1. wurtzite zinc monoxide [P63mc], vacancy–Na complex (V_O–Na_Zn), net spin 1 μB at charge 0 and 0 μB at charge -1: HISS (remark: one charge is never the lowest (negative U); such values missed their lab check) vertical photoionisation energy for electron release from charge state -1 2.11 eV, vertical emission energy for radiative capture of a hole by the defect in charge state -1 1.36 eV
2. tungsten substituting for gallium together with added hydrogen near the amorphous HfO2/amorphous InGaZnO4 interface, 6.1 Å into the amorphous InGaZnO4 from interface 1: DFT (r2SCAN) (remark: one site in one model; includes a wider rearrangement of the stack; an unsure charge correction; not checked against measurements) ΔE_pass relative to H2 molecules, E_F at mid-gap of a-InGaZnO4 (negative = exothermic) -1.61 eV
3. amorphous In-Zn oxide (In:Zn = 1:2), O atom (bonded to 1 In and 3 Zn; 3.40 Å from the defect) at interstitial H (charge -1; as a hydroxyl; nearest metals Zn at 2.4 Å, Zn at 2.5 Å, Zn at 2.5 Å, Zn at 2.5 Å and In at 3.1 Å): DFT (r2SCAN) (remark: not checked against measurements; a learned potential made the glass; it may ionize in a larger cell; metals trap two of the electrons, and in HSE06 such forms are almost never as stable as charge +1; includes a lasting rearrangement of the glass; without the cell's charged background, about 0.2 eV higher per unit of positive charge; with the core hole its sign may differ) initial-state contribution to the O 1s binding energy shift from the average over O atoms in the defect-free film -0.08 eV, initial-state ΔBE(O 1s) vs. the same atom without the defect -0.30 eV
4. reaction step RuCl4* + Al(N(CH3)2)3* → RuCl3* + Al(N(CH3)2)3Cl* on RuAl(110) with both Al and Ru in the terminating layer: RPBE//rev-vdW-DF2 (remark: further bonds break past the saddle) energy barrier measured from the isolated adsorbed reactants 0.97 eV
5. gaseous POBr2, name: dibromooxophosphorus: G0W0@ωB97X-D3(BJ)//ωB97X-D3(BJ) (remark: not checked against measurements) binding energy of occupied level 13, counted from the highest, with levels of like energy grouped 15.1 eV, binding energy of occupied level 14, counted from the highest, with levels of like energy grouped 15.2 eV, binding energy of occupied level 15, counted from the highest, with levels of like energy grouped 18.5 eV, binding energy of occupied level 16, counted from the highest, with levels of like energy grouped 19.1 eV, binding energy of occupied level 17, counted from the highest, with levels of like energy grouped 25.0 eV, binding energy of occupied level 18, counted from the highest, with levels of like energy grouped 25.8 eV
6. hexagonal lanthanum sesquioxide, vacancy–Al complex (V_O–Al_La), charge -2, spin 1, on the O site with 4 La at a mean 2.39 Å, about C1 symmetry, nucleus: La with 6 O at 2.35 to 2.84 Å, 3.83 Å from the atom with the most spin: DD-PBE0 on HSE06 geometries (remark: hardly checked against measurements for such a metal; the ground state is unsure; probably depends on the cell's size; the orbital term is left out, and may be large; the isotropic part lacks core polarization) ¹³⁹La isotropic hyperfine coupling constant 57.4 MHz, axial component T of the ¹³⁹La A-tensor (A∥ = a_iso + 2T) 2.92 MHz
7. amorphous Ga-Zn mixed oxide with a molar Ga-to-Zn ratio of 2:1, O atom (bonded to 3 Ga; 3.08 Å from the defect) at an O vacancy (charge +2; the missing O was bonded to 2 Ga and 1 Zn; nearest metals Zn at 1.8 Å, Ga at 2.1 Å, Ga at 2.6 Å, Zn at 3.0 Å and Ga at 3.3 Å): HSE06 on r²SCAN geometries (remark: such values missed their lab check; a learned potential made the glass) ¹⁷O QCC (C_Q) 6.44 MHz
8. C (carbon) [Fd-3m], Be at a substitutional site, charge +1, 3 unpaired electrons: DFT (r2SCAN) Be displacement from the ideal lattice site 0.02 Å
9. the reaction Ni(iPr-amd)2* → Ni(iPr-amd)* + iPr-amd* on Al/Ni-terminated NiAl(110) precovered with 21.9 Ni per nm², 1.64 nm² cell, iPr-amd: N,N'-diisopropylacetamidinate: harmonic transition-state theory on rev-vdW-DF2 (remark: this method missed its lab check on clean surfaces' barriers; the barrier may be far too high, as the path may not begin at the reactant's lowest pose; the surface itself rearranges; the program warned about an electronic state; may be too fast, as any rise to the separated fragments isn't counted) log10 of the rate constant of the forward reaction in s⁻¹ at 200 °C 4.7, log10 of the rate constant of the forward reaction in s⁻¹ at 300 °C 6.0, log10 of the rate constant of the forward reaction in s⁻¹ at 400 °C 6.9, common logarithm of the reaction probability per molecule striking the surface from the gas at 300 °C 0.0
10. 4H-carborundum [P63mc], F–Cl complex (F_i–Cl_C), 4H polytype, charge +1, spin 1/2, on the hexagonal site of C, about C1 symmetry, nucleus: Si with 4 C at 1.88 to 1.90 Å and 1 Si at 2.63 Å, 2.63 Å from the atom with the most spin: hybrid DFT (HSE06) (remark: rough, as it's sensitive to the k-mesh; the isotropic part lacks core polarization) ²⁹Si HFC A_xx (principal value of smallest magnitude) -33.5 MHz, intermediate-magnitude principal value of the ²⁹Si hyperfine tensor -33.8 MHz, ²⁹Si A-tensor eigenvalue of greatest magnitude -37.6 MHz
11. amorphous In-Ga-Zn oxide (In:Ga:Zn = 2:1:2), Zn atom (bonded to 4 O; 3.95 Å from the defect) at an O vacancy holding one H (charge -1; as H on metal; the missing O was bonded to 1 In, 1 Ga and 1 Zn; nearest metals Ga at 1.5 Å, Zn at 1.9 Å, In at 2.0 Å, Zn at 3.4 Å and Zn at 3.7 Å): HSE06 on r²SCAN geometries (remark: such values missed their lab check; a learned potential made the glass; it may ionize in a larger cell; metals trap two of the electrons, and in HSE06 such forms are almost never as stable as charge +1) ⁶⁷Zn NQCC (C_Q) -26.1 MHz
12. α-Ga2O3 (R-3c) doped with Mo on 1.56% of the Ga sites (6.5×10²⁰ cm⁻³), periodic array of neutral dopants, at the undoped r2SCAN lattice, no spin-orbit coupling: LAK on r²SCAN geometries (remark: not checked against measurements; other states lie between the host-like edges) calculated E_g(doped) − E_g(undoped), taken between host-like band edges 0.067 eV
13. bare Ni(111), ordered monolayer of the phosphonic acid C6H7O3P (R-PO(OH)2 → RPO3H* + ½ H2, R = phenyl): optB88-vdW on rev-vdW-DF2 geometries (remark: not checked against measurements; a small difference, which magnifies errors) differential reaction energy per molecule from 3.21 to 3.85 molecules/nm² (negative = favorable) -2.9 eV, differential reaction energy per molecule from 3.85 to 4.81 molecules/nm² (negative = favorable) -1.4 eV
14. rutile titanium(IV) oxide, vanadium atom occupying a Ti lattice site, charge -1, spin 1, about D2h symmetry, nucleus: V with 6 O at 2.00 to 2.01 Å, part of the defect and with the most spin: hybrid DFT (HSE06) (remark: transition-metal guests' couplings missed their lab check; the orbital term is left out, and may be large) smallest-magnitude principal value of the ⁵¹V hyperfine tensor -60.5 MHz, middle ⁵¹V HFC tensor eigenvalue (sorted by absolute value) -145 MHz, strongest principal component of the vanadium-51 hyperfine coupling -161 MHz, isotropic hyperfine coupling of vanadium-51 due to core polarisation -233 MHz
15. oxidative addition reaction PtCl2(CO) + Cl2 → PtCl4(CO) in the gas phase: transition-state theory with Eckart tunneling on PBE0-D3(BJ)//ωB97X-D3(BJ) (remark: the same calculation in ωB97M-V missed its lab check on rates; spin-contaminated; may be far slower at low pressure) log10 of the high-pressure-limit rate constant (cm³ molecule⁻¹ s⁻¹) at 100 °C -17.6, log10 of the high-pressure-limit rate constant (cm³ molecule⁻¹ s⁻¹) at 200 °C -16.8, log10 of the high-pressure-limit rate constant (cm³ molecule⁻¹ s⁻¹) at 300 °C -16.3, log10 of the high-pressure-limit rate constant (cm³ molecule⁻¹ s⁻¹) at 400 °C -15.9
16. adsorbed Nb(CH3)3Cl2 on Si-terminated NbSi2(10-12) carrying 5.2 pre-adsorbed I per nm², 1.53 nm² cell: rev-vdW-DF2 maximum Nb–C bond distance in the adsorbate 2.17 Å, Nb-Cl bond length of the adsorbed species 2.33 Å